Computed values

Within PBEsol+SOC, intermetallic La3Pt3Bi4 in I-43d is found to have an electronic density of states near the Fermi level (within about 0.4 eV) of 0.713 states/eV per atom.

Cu2V3S6Te in P-62m was studied in WC, where its electronic density of states near the Fermi level (within about 0.4 eV) equals 0.473 states/eV per atom.

Within r²SCAN, the iridium germanide Ir3Ge7 in Im-3m (-1% [001] uniaxial strain) is found to have an electronic density of states near the Fermi level (within about 0.4 eV) of 0.159 states/eV per atom, a strain energy of 1.332 meV atom⁻¹ and a uniaxial stress (+ tensile, − compressive) of -2.497 GPa.

SbVTe4 in Pmn2_1 (-3% biaxial strain parallel to (001)) was studied in PBE+D3(BJ), where its electronic density of states near the Fermi level (within about 0.4 eV) equals 0.674 states/eV per atom.

WHf2TiS5Se3 in Pm was studied in rev-vdW-DF2, where its electronic density of states near the Fermi level (within about 0.4 eV) equals 0.471 states/eV per atom.

SnSi3 in P3m1 (at 6 GPa) was studied in r²SCAN+rVV10, where its electronic density of states near the Fermi level (within about 0.4 eV) equals 0.144 states/eV per atom.

Within RPBE, intermetallic Au4In7Bi in Amm2 (+0.8% biaxial strain parallel to (100)) is found to have an electronic density of states near the Fermi level (within about 0.4 eV) of 0.368 states/eV per atom and an average in-plane normal stress (+ tensile, − compressive) of 0.543 GPa.

Nb6WC2N5 in P3m1 was studied in GGA-PBE, where its electronic density of states near the Fermi level (within about 0.4 eV) equals 0.290 states/eV per atom.

the strontium hafnium ruthenium oxide Sr2HfRuO6 in P4/mcc (-1.2% biaxial strain parallel to (001)) was studied in GGA-PBE (remark: doubtful), where its electronic density of states near the Fermi level (within about 0.4 eV) equals 0.271 states/eV per atom, its spin polarization near the Fermi level equals -52.77 %, its largest local magnetic moment (spin contribution) equals 1.395 Bohr magnetons and its strain energy equals 4.147 meV atom⁻¹.

LaYCo4Cu4As4 in Pm was studied in GGA-PBE, where its electronic density of states near the Fermi level (within about 0.4 eV) equals 0.776 states/eV per atom, its spin polarization near the Fermi level equals -25.75 % and its largest local magnetic moment (spin contribution) equals 0.827 Bohr magnetons.

Within LDA, MoSnS3Se in P3m1 is found to have an electronic density of states near the Fermi level (within about 0.4 eV) of 0.191 states/eV per atom.

the nickel mercury fluoride NiHgF3 in Pm-3m (without spin polarization) was studied in BLYP+U, where its electronic density of states near the Fermi level (within about 0.4 eV) equals 0.708 states/eV per atom.

Within GGA-PBEsol, the hafnium zirconium titanium nitride Hf2Zr3Ti2N7 in C2/m (-1% [001] uniaxial strain) is found to have an electronic density of states near the Fermi level (within about 0.4 eV) of 0.365 states/eV per atom, a strain energy of 1.655 meV atom⁻¹ and a uniaxial stress (+ tensile, − compressive) of -4.629 GPa.

the hafnium zirconium niobium oxide HfZrNb2O8 in Pmm2 was studied in GGA-PBE (remark: doubtful: the average over energy may be far from the value at the Fermi level itself, and can even change the other way), where its electronic density of states near the Fermi level (within about 0.4 eV) equals 0.486 states/eV per atom.

Within LAK, ordered PtGe0.125Si0.875 in Pm is found to have an electronic density of states near the Fermi level (within about 0.4 eV) of 0.231 states/eV per atom.

klockmannite CuSe in P63/mmc (+2% biaxial strain in the (0001) plane) was studied in GGA-PBEsol, where its electronic density of states near the Fermi level (within about 0.4 eV) equals 0.372 states/eV per atom, its strain energy equals 9.377 meV atom⁻¹ and its average in-plane normal stress (+ tensile, − compressive) equals 3.790 GPa.